Computed values

We ran HSE06 on Pt2CuIn (space group I4/mmm) and found that its density of states N(E) averaged over approximately EF ± 0.2 eV is 0.222 states/eV per atom and its average band velocity magnitude at EF is 11.91 10⁵ m/s.

When Rh2InSn (space group P4/mmm) is calculated with LDA, the density of states N(E) averaged over approximately EF ± 0.2 eV is 0.490 states/eV per atom.

When Y2AuGe (space group Amm2) is calculated with HSE06, the density of states N(E) averaged over approximately EF ± 0.2 eV is 0.288 states/eV per atom and the average band velocity magnitude at EF is 4.653 10⁵ m/s.

We ran r2SCAN+D3(BJ) on 1T-VS2 (space group P-3m1) (-1.2% uniaxial strain along [11-20]) and found that its density of states N(E) averaged over approximately EF ± 0.2 eV is 0.341 states/eV per atom, its average band velocity magnitude at EF is 1.800 10⁵ m/s, its degree of spin polarisation around EF is 52.42 %, its largest local magnetic moment (spin contribution) is 1.055 Bohr magnetons, its total energy per atom referenced to zero strain is 1.126 meV per atom and its uniaxial tensile stress (negative in compression) is -1.588 GPa.

When RhCuTe4 (space group P2/m) (under 8 GPa) is calculated with BLYP, the density of states N(E) averaged over approximately EF ± 0.2 eV is 0.448 states/eV per atom.

We ran r2SCAN+SOC on Ti4CdC2P (space group P-6m2) and found that its density of states N(E) averaged over approximately EF ± 0.2 eV is 0.560 states/eV per atom.

We ran r²SCAN on Cr2CSn (space group P63/mmc) (lattice fixed to that of V2CSn) and found that its density of states N(E) averaged over approximately EF ± 0.2 eV is 0.601 states/eV per atom, its degree of spin polarisation around EF is 51.67 % and its largest local magnetic moment (spin contribution) is 2.428 Bohr magnetons.

We ran r²SCAN on Ca2CrN2 (space group C2/m) and found that its density of states N(E) averaged over approximately EF ± 0.2 eV is 0.275 states/eV per atom.

We ran r²SCAN on Nb2ZnC (space group P63/mmc) (biaxial ε∥ = +1%, (10-10) plane) and found that its density of states N(E) averaged over approximately EF ± 0.2 eV is 0.331 states/eV per atom, its total energy per atom referenced to zero strain is 2.436 meV per atom and its average in-plane normal stress (+ tensile, − compressive) is 2.857 GPa.

We ran SCAN on ZrVSn (space group P4/nmm) and found that its density of states N(E) averaged over approximately EF ± 0.2 eV is 0.500 states/eV per atom.

We ran WC on IrRe3 (space group Pm-3m) and found that its density of states N(E) averaged over approximately EF ± 0.2 eV is 0.755 states/eV per atom and its average band velocity magnitude at EF is 5.491 10⁵ m/s.

When L21 MnCo2Ge (biaxial ε∥ = -3%, (001) plane) is calculated with r2SCAN+rVV10, the density of states N(E) averaged over approximately EF ± 0.2 eV is 0.304 states/eV per atom, the average band velocity magnitude at EF is 5.451 10⁵ m/s, the degree of spin polarisation around EF is 85.05 %, the largest local magnetic moment (spin contribution) is 3.182 Bohr magnetons, the total energy per atom referenced to zero strain is 19.87 meV per atom and the average in-plane normal stress (+ tensile, − compressive) is -9.235 GPa. When unstrained MnCo2Ge (L21, Fm-3m) is measured, the ordered moment is 3.6 μB (for Mn).

When FeTe (space group Fm-3m) is calculated with MS2 (remark: not the ground state), the density of states N(E) averaged over approximately EF ± 0.2 eV is 2.302 states/eV per atom, the average band velocity magnitude at EF is 2.077 10⁵ m/s, the degree of spin polarisation around EF is -80.33 % and the largest local magnetic moment (spin contribution) is 2.698 Bohr magnetons. When FeTe (P4/nmm) is measured, the ordered moment is 2 μB (for Fe, approximate value, slight excess Fe, neutron diffraction).

We ran optB88-vdW on TaNbAsBi (space group Pc) and found that its density of states N(E) averaged over approximately EF ± 0.2 eV is 0.264 states/eV per atom.

We ran PBEsol on Cd2AgSn (space group F-43m) and found that its density of states N(E) averaged over approximately EF ± 0.2 eV is 0.497 states/eV per atom and its average band velocity magnitude at EF is 10.50 10⁵ m/s.

We ran HSE06 on Y2Ru2GeSi (space group P4mm) (under 4 GPa) and found that its density of states N(E) averaged over approximately EF ± 0.2 eV is 0.495 states/eV per atom.

We ran HSE06 on TaNb3Mo4 (space group Pmmm) and found that its density of states N(E) averaged over approximately EF ± 0.2 eV is 0.535 states/eV per atom, its G_VRH is 75.48 GPa, its VRH-averaged elastic modulus E is 204.8 GPa, its Poisson's ratio (Voigt–Reuss–Hill average) is 0.357, its vL (polycrystal) is 5.650 km/s and its polycrystalline transverse sound velocity is 2.665 km/s.

We ran SCAN on hcp Cu (space group P63/mmc) and found that its density of states N(E) averaged over approximately EF ± 0.2 eV is 0.309 states/eV per atom and its average band velocity magnitude at EF is 10.41 10⁵ m/s.

We ran optPBE-vdW on Ta7Mo (space group Cmmm) and found that its density of states N(E) averaged over approximately EF ± 0.2 eV is 1.229 states/eV per atom.

When AgAs3O6 (space group P2/m) is calculated with HSE06, the density of states N(E) averaged over approximately EF ± 0.2 eV is 0.054 states/eV per atom.

We ran HSE06 on niobium hemicarbide (Nb2C) (space group Pnnm) and found that its density of states N(E) averaged over approximately EF ± 0.2 eV is 0.264 states/eV per atom.

We ran LDA (VWN) on Ba2LaS3 (space group P-3m1) (on the lattice of Ca2LaS3) and found that its density of states N(E) averaged over approximately EF ± 0.2 eV is 0.263 states/eV per atom.

We ran PBEsol on CaPdN (space group P42/mmc) (lattice fixed to that of CaNiN) and found that its density of states N(E) averaged over approximately EF ± 0.2 eV is 0.286 states/eV per atom, its ħω_p (directional average) is 4.952 eV, its basal-plane Drude plasma energy ħω_p is 6.025 eV, its ρ × λ (directional average) is 14.27 10⁻¹⁶ Ω m² and its ab-plane ρ × λ is 9.662 10⁻¹⁶ Ω m².

When LaTa2Ge2 (space group I4/mmm) is calculated with SCAN, the density of states N(E) averaged over approximately EF ± 0.2 eV is 0.282 states/eV per atom.